formula	space group	system	functional	remark	electron affinity [eV]
Ra₂CaWO₆(110) slab	Fm-3m, No. 225	6.0 Å film	HSE06	-	2.15
BaSrO₂(11-20) slab	P-6m2, No. 187	9.1 Å film	LDA	-	1.44
Ba₂InO₃Cl(100) slab	P4/nmm, No. 129	10.5 Å film	r2SCAN+D3(BJ)+SOC	-	2.57
RhGaSe₃	-	2D sheet	TASK	-	4.53
BaNCOI(001) slab	Pnma, No. 62	11.8 Å film	PBEsol	-	1.60
BaVRuO6	P312	(11-20) surface, 7.7 Å film	HSE12	not the ground state	4.09
NaLiO₂(11-20) slab	P6₃/mmc, No. 194	8.2 Å film	HISS	-	0.77
Pt₃Se₄Te₂	-	2D sheet	MS2	doubtful	3.98